DFT results

CdZn₅S₅Se (P3m1, #156), +1.6% biaxial strain in the (10-10) plane / HSE06@PBE / theoretical smallest direct gap: 1.985 eV
TiSi5N8 (I-4) / TPSS / theoretical smallest direct gap: 2.844 eV
InGaAlP₃ (Imm2, #44), on the lattice of InGaAlAs3 / HSE / theoretical smallest direct gap: 1.411 eV
CaZnCl₄ (P2/m, #10) / r²SCAN / theoretical smallest direct gap: 4.415 eV